| crystal | space group | system | functional | remark | result |
|---|---|---|---|---|---|
| gas-phase reaction MnCl → Mn + Cl | - | - | ωB97M(2)//PBE0-D3(BJ) | - | bond dissociation enthalpy at 298 K 347.8 kJ/mol |
| OH-terminated amorphous SiO₂ (4.1 OH nm⁻²) | - | tetrakis(dimethylamido)molybdenum adsorbed on a full inhibitor layer of (dimethylamino)trimethylsilane (bound by SiMe3(NMe2) + H* → SiC3H9* + C2H7N; 2.8 per nm²), less one molecule per cell,, A = 1.45 nm² per cell | optB88-vdW//r2SCAN+rVV10 | not checked against measurements; one patch of a glass that a learned potential made; the slab has a lower form | molecular adsorption energy (negative if bound) -0.95 eV |
| isolated Sc⁰–Xe⁰ atom pair | - | lowest-energy state found, zero impact parameter, as a function of c.m. collision energy | scalar-relativistic PBE0 | not checked against measurements | distance of closest approach (at 1 eV) 2.561 Å; distance of closest approach (at 3 eV) 2.211 Å; distance of closest approach (at 10 eV) 1.854 Å; distance of closest approach (at 30 eV) 1.527 Å; distance of closest approach (at 100 eV) 1.174 Å; distance of closest approach (at 300 eV) 0.880 Å |
| dissociation of adsorbed NCHO into adsorbed NCO and H on Cu(111) | - | - | rev-vdW-DF2 | - | C-H distance in the transition state (breaking bond) 1.53 Å; magnitude of the transition state's imaginary frequency (rigid slab) 868 cm-1; net Bader charge on the adsorbate in the transition state -0.85 e; zero-point correction to the forward barrier -0.18 eV |
| wurtzite AlN | P63mc | Ni on Al's site, net spin 2 μB at charge +1 and 3 μB at charge 0 | DD-r2SCAN | such barriers missed their lab check, and real ones can be far lower | classical capture barrier from the configuration-coordinate curves (hole capture at charge 0) 0.00 eV; Marcus capture barrier (hole capture at charge 0) 0.00 eV |
| H/Si(100)-(2×1) at one H per dimer atom | - | reaction PH2(tBu) → PH2* + tBu* (opening one of the surface's Si-Si bonds; PH2(tBu) = (tert-butyl)phosphine), cell footprint 1.18 nm², gas pressure set to 10 Pa | transition-state theory on optB88-vdW//r2SCAN+rVV10 | r2SCAN+rVV10 missed its lab check on sticking probabilities; with estimated vibrations | log10 of the rate constant of the reaction from the adsorbed state in s⁻¹ (250 °C) -7.6 |
| a-Si₃N₄ with an areal density of 4.3 per nm² for NH₂ and 4.3 per nm² for NH | - | pyrrole adsorbed, A = 1.16 nm² per cell | r2SCAN+rVV10 | one patch of a glass that a learned potential made; the slab has a lower form | shortest distance from the molecule's H to the surface's N 2.07 Å; net Bader charge of the adsorbed molecule -0.03 e |
| gaseous LuBr | - | name: lutetium monobromide | binary-encounter-Bethe (BEB) theory on Hartree-Fock orbitals with an ωB97M-V threshold | not checked against measurements; Hartree-Fock's electronic state may differ from DFT's | total electron-impact ionization cross section at 50 eV 9.15 Å²; total electron-impact ionization cross section at 70 eV 9.05 Å²; total electron-impact ionization cross section at 100 eV 8.43 Å²; total electron-impact ionization cross section at 200 eV 6.48 Å²; total electron-impact ionization cross section at 500 eV 3.95 Å²; total electron-impact ionization cross section at 1000 eV 2.54 Å² |
| SiH3(NiPr2) adsorbed on bare NiSi(010), in the setting Pnma, whose b is the shortest axis | - | coverage 0.89 per nm², intact | r2SCAN+rVV10 | the thin slab distorts; the surface is metastable, as it has a lower form | largest change in C-N bond length on adsorption 0.052 Å |
| isolated Ne⁰–Rb⁰ atom pair | - | lowest-energy state found, zero impact parameter, as a function of c.m. collision energy | scalar-relativistic MP2 | not checked against measurements | distance of closest approach (at 1000 eV) 0.4569 Å; distance of closest approach (at 3000 eV) 0.2985 Å |
| Pt (111), bare | - | tricarbonyl(trimethylenemethane)ruthenium adsorbed on a full inhibitor layer of butanethiol (bound by BuSH → C4H9S* + ½ H2; 5.4 per nm²), less one molecule per cell,, cell footprint 1.67 nm², gas pressure set to 10 Pa | transition-state theory on optB88-vdW//r2SCAN+rVV10 | not checked against measurements; with estimated vibrations | log10 of the equilibrium fractional coverage by the intact molecule, ignoring reactions (250 °C) -6.8 |
| Cl on O's site in amorphous In-Zn oxide (In:Zn = 1:1) | - | - | DD-PBE0 | a learned potential made the glass; not checked against measurements; the sites that gave a value needn't be typical | standard deviation over sites of the reaction energy of filling the O vacancy (from ½Cl2, charge 0 when empty and +1 when filled, Fermi level at the conduction band minimum) 0.44 eV; standard deviation over sites of the reaction energy of filling the O vacancy (from ½Cl2, charge +2 when empty and +1 when filled, Fermi level at the conduction band minimum) 0.57 eV |
| one HF molecule on free-standing graphene with a six-atom hole (one ring) whose 6 rim atoms are replaced by N | - | in its physisorption well | r2SCAN+rVV10 | - | largest displacement of an atom of the sheet 0.03 Å; net spin moment 0.00 μB |
| reaction Al(CH₃)₂F* → Al(CH₃)F* + CH₃* on Al-terminated γ-TiAl(110) | - | - | rev-vdW-DF2 | this method missed its lab check | activation barrier from the adsorbed reactant 0.06 eV; energy of the transition state relative to the gas-phase reactant -1.33 eV |
| non-crystalline InGaZnO₄ formed by cooling at 3 kelvin per picosecond | - | O atom (bonded to 2 Ga and 2 Zn at 1.86 to 2.10 Å), sample 5, generated by quenching, no defect introduced | HSE06 on r2SCAN geometries | such values missed their lab check; a learned potential made the glass | quadrupole coupling C_Q of ¹⁷O 3.58 MHz |
| monoclinic HfO2(010) between Mo(110) electrodes | - | Mo atom (bonded to 2 O at 2.15 to 2.35 Å and 6 Mo at 2.65 to 3.08 Å; in the electrode's outer plane) in a stack | r2SCAN ΔSCF | atoms' shifts narrowly missed their lab check; one small model of the interface | core-level Mo 3d5/2 binding energy (from the Fermi level, calibrated to one measured line) 228.07 eV; core-level Mo 3d binding-energy shift (relative to the mean line inside the electrode) -0.07 eV |
| gas-phase reaction AlH(CH3)2 → AlH(CH2) + CH4 | - | - | RPBE//PBE0-D3(BJ) | not checked against measurements | reaction enthalpy at 298 K 232.4 kJ/mol |
| HfZrO₄ | Pc | Ga incorporated on the Hf sublattice, polar orthorhombic phase, Hf and Zr in alternate (001) planes, charge -2, spin 1/2, about C1 symmetry, nucleus: O with 2 Zr at 2.11 to 2.17 Å, 1 Hf at 2.18 Å and 1 Ga at 2.28 Å, 2.28 Å from the atom with the most spin | HSE06 | this charge is never the stable one | net p spin on the atom (in its PAW sphere) 0.027 electrons |
| Mo | Im-3m | tensile axis [111], superimposed isotropic tension held at 2 GPa, remaining stresses relaxed, with the hydrostatically expanded crystal as the stress and strain reference | r2SCAN | - | distance between the Mo-Mo neighbours that the load stretches most (at 12.5% tensile strain) 3.078 Å; distance between the Mo-Mo neighbours that the load stretches most (at 15% tensile strain) 3.146 Å; distance between the Mo-Mo neighbours that the load stretches most (at 17.5% tensile strain) 3.215 Å; distance between the Mo-Mo neighbours that the load stretches most (at 20% tensile strain) 3.283 Å |
| free-standing (110) slab of tetragonal (P42/nmc) HfO₂ with 6 cation layers | - | atomic oxygen chemisorbed as peroxide, 1 per side in each 26 Å² surface cell, axes of the 3.6 × 3.6 × 5.2 Å cell | HSE06 on r2SCAN+rVV10 geometries | not checked against measurements; it may have no barrier to the lower form; only metastable; the k-mesh can miss a band edge | ionisation energy (mean of both faces) 8.30 eV; electron affinity (mean of both faces) 2.63 eV; calculated band gap (counting any surface states) 5.7 eV |
| NiSi2 | Fm-3m | As migration by the vacancy mechanism, path: the lowest for long-range travel, on Si's site, paired with a vacancy of Si | PBEsol | not checked against measurements | migration barrier at a hydrostatic volume change of -1.5% 1.354 eV; migration barrier at a hydrostatic volume change of +1.5% 1.280 eV; migration barrier at -2% biaxial strain in the (001) plane in the most favourable orientation 1.309 eV; migration barrier at +2% biaxial strain in the (001) plane in the most favourable orientation 1.321 eV; migration barrier at -1% strain under uniaxial stress along [100] in the most favourable orientation 1.335 eV; migration barrier at +1% strain under uniaxial stress along [100] in the most favourable orientation 1.306 eV |
| Ir(111) with one Ir atom 4.4 Å below the surface replaced by O | - | O shifts off the site during geometry optimization | rev-vdW-DF2 | this method missed its lab check on pure metals | substitution energy (O taken from gaseous H2O minus H2, Ir returned to solid Ir) 4.18 eV |
| wurtzite-type AlN with calcium substituted on 12.5% and zirconium on 12.5% of the cation sites | - | zero stress, one Al₃₆Ca₆Zr₆N₄₈ SQS supercell, coherent switching path through the planar layered-hexagonal structure | LDA | the same calculation in r2SCAN+rVV10 missed its lab check; real films switch at far lower fields | intrinsic coercive field from the path's steepest slope (forward) 17.1 MV/cm; intrinsic coercive field from the path's steepest slope (backward) 15.7 MV/cm |
| cubic In₂O₃ | - | C incorporated on the O sublattice, lowest-energy configuration for each charge state | HSE06 | not checked against measurements | change in formation energy at a hydrostatic volume change of -1.5% (charge +2, Fermi level at the valence band top) 217 meV; change in formation energy at a hydrostatic volume change of +1.5% (charge +2, Fermi level at the valence band top) -228 meV; change in formation energy at -2% biaxial strain in the (001) plane in the most favourable orientation (charge +2, Fermi level at the valence band top) 173 meV; change in formation energy at +2% biaxial strain in the (001) plane in the most favourable orientation (charge +2, Fermi level at the valence band top) -439 meV; change in formation energy at -1% strain under uniaxial stress along [110] in the most favourable orientation (charge +2, Fermi level at the valence band top) -16 meV; change in formation energy at +1% strain under uniaxial stress along [110] in the most favourable orientation (charge +2, Fermi level at the valence band top) -90 meV |